Calculated properties

Within r2SCAN, Sn$_2$CdGeSe$_4$ (R3m) is found to have a D$_{calc}$ of 5.62 g/cm³, an energy above the convex hull of competing phases of 75 meV per atom and a cohesive energy per atom of 3.10 eV/atom.

The (001) surface of Bi2PTe3IBr2 (Cm) was studied in r2SCAN+rVV10, where its surface energy per unit area equals 0.15 J/m2.

Within DD-r2SCANH with spin-orbit coupling, CsAsTeO$_6$ (P312) is found to have a computed E$_g$ of 6.75 eV.

Within HSEsol, Ta$_2$YLa$_2$SbO$_{12}$ (C2/c) is found to have a computed E$_g$ of 5.14 eV.